At the HISS level, lithium at the palladium position in hexagonal PdAu3 (#194) (1/6 substitution) shows an electronic density of states near the Fermi level (within about 0.4 eV) of 0.228 states/eV per atom.
At the rMS-RPBEl level, rhombohedral Pd3Ni5 (#166) shows an electronic density of states near the Fermi level (within about 0.4 eV) of 0.853 states/eV per atom, a spin polarization near the Fermi level of -55.62 % and a largest local magnetic moment (spin contribution) of 0.951 μB.
At the MS-PBEl level, Li substituting for Hf in rock-salt HfN (Fm-3m) (25% Li) shows an electronic density of states near the Fermi level (within about 0.4 eV) of 0.116 states/eV per atom.
According to LDA, a neutral vacant tantalum site in hexagonal TaV2 (#194) (36-site supercell) has an electronic density of states near the Fermi level (within about 0.4 eV) of 1.146 states/eV per atom.
At the LDA level, FeIr2Al4 (P4/mmm) shows an electronic density of states near the Fermi level (within about 0.4 eV) of 0.365 states/eV per atom.
At the r2SCAN+SOC level, tin at the aluminum position (14-fold site) in monoclinic CaCu4Al8 (#12) (1/16 substitution) shows an electronic density of states near the Fermi level (within about 0.4 eV) of 0.235 states/eV per atom.
At the r2SCAN level, monoclinic InPd2SnBi (#12) shows an electronic density of states near the Fermi level (within about 0.4 eV) of 0.393 states/eV per atom, a VRH shear modulus G of 25.31 GPa, a polycrystalline Young's modulus (Hill) of 69.15 GPa, a Poisson's ratio (Hill) of 0.366, a polycrystalline longitudinal sound velocity of 3.528 km/s and a transverse acoustic velocity vT in polycrystalline form of 1.621 km/s.
At the HSE06 level, orthorhombic Sc5Co2Au (#69) shows an electronic density of states near the Fermi level (within about 0.4 eV) of 0.662 states/eV per atom.
According to PBEsol, a neutral La vacancy (14-fold site) in La3Pt2Cu2Ge4 (Immm) (33-atom cell) has an electronic density of states near the Fermi level (within about 0.4 eV) of 0.646 states/eV per atom.
At the r2SCAN level, Nb shows an electronic density of states near the Fermi level (within about 0.4 eV) of 1.415 states/eV per atom.
According to r2SCAN, a neutral vacant cobalt site in cubic TiFeCoGa (#216) (32-site supercell) has an electronic density of states near the Fermi level (within about 0.4 eV) of 0.398 states/eV per atom.
At the AM05 level, a sheet of Hf2SiAsTe2 (remark: doubtful) shows an electronic density of states near the Fermi level (within about 0.4 eV) of 0.252 states/eV per atom.
At the HSE06 level, zinc at the arsenic position in trigonal Y6MnAs2 (#157) (1/6 substitution) shows an electronic density of states near the Fermi level (within about 0.4 eV) of 0.425 states/eV per atom, a spin polarization near the Fermi level of 21.72 %, a net spin magnetisation per cell of 2.022 μB and a largest local magnetic moment (spin contribution) of 3.952 μB.
At the PBEsol level, triclinic Ta4IrRhNi16 (#2) (remark: doubtful: the average over energy may be far from the value at the Fermi level itself, and can even change the other way) shows an electronic density of states near the Fermi level (within about 0.4 eV) of 1.021 states/eV per atom.
According to PBEsol, a neutral iridium-on-calcium antisite defect in cubic Sr2Ca6IrPd (#225) (40-site supercell) has an electronic density of states near the Fermi level (within about 0.4 eV) of 0.726 states/eV per atom.
According to r2SCAN, a neutral platinum-on-aluminum antisite defect (next to 6 Al, 1 Ni, 3 Pt and 4 Rh) in rhombohedral Rh2PtNiAl4 (#166) (32-site supercell) has an electronic density of states near the Fermi level (within about 0.4 eV) of 0.478 states/eV per atom.
At the HSE06 level, Cs2AgPbBr5Cl (I4mm) shows an electronic density of states near the Fermi level (within about 0.4 eV) of 0.132 states/eV per atom and an energy of mixing ΔE_mix (reference states: Cs2AgPbCl6 and Cs2AgPbBr6, both in space group I4/m) of 1.993 meV atom⁻¹.
At the rVV10 level, Br substituting for Te (next to 2 Mo and 1 Re) in Mo2VReTe8 (Pmm2) (6.25% Br) shows an electronic density of states near the Fermi level (within about 0.4 eV) of 0.505 states/eV per atom, a spin polarization near the Fermi level of -10.87 %, a net spin magnetisation per cell of 1.338 μB and a largest local magnetic moment (spin contribution) of 0.766 μB.
At the HSE06 level, tetragonal Pt9Sn2Sb (#123) shows an electronic density of states near the Fermi level (within about 0.4 eV) of 0.280 states/eV per atom.
At the SOGGA level, paramontroseite VO2 shows an electronic density of states near the Fermi level (within about 0.4 eV) of 0.520 states/eV per atom, a spin polarization near the Fermi level of 88.23 % and a largest local magnetic moment (spin contribution) of 1.022 μB.
At the HSE06 level, neutral interstitial germanium in monoclinic Sr2AgGe2 (#12) (30-site supercell) shows an electronic density of states near the Fermi level (within about 0.4 eV) of 0.264 states/eV per atom.
At the HSE06+D3(BJ) level, antimony at the tin position (site 1 of 7) in tetragonal CdSn7O8 (#99) (1/14 substitution) shows an electronic density of states near the Fermi level (within about 0.4 eV) of 0.115 states/eV per atom.
At the PBEsol level, cubic Ca2AuAg (#225) shows an electronic density of states near the Fermi level (within about 0.4 eV) of 0.612 states/eV per atom.
At the PBEsol level, Sc substituting for Hf in HfPtNiZn (I-4m2) (1 in 8) shows an electronic density of states near the Fermi level (within about 0.4 eV) of 0.437 states/eV per atom.